First-principles data

1. KSnH (space group P21/m): HSE a 5.502 angstrom, b-axis length 4.616 angstrom, length of lattice vector c 7.158 angstrom, crystal density 3.138 g/cm3, mean nearest-neighbour (NN) spacing 2.113 angstrom, lattice parameter β (conventional cell) 112.4 °
2. Ag2 Cd1 Ge1 Se2 Te2 (space group C2), under biaxial strain of +1.5% in the (100) plane: r²SCAN maximum distance from Ag to its first-shell neighbors 2.785 angstrom, strain along the (100) plane normal -2.118 %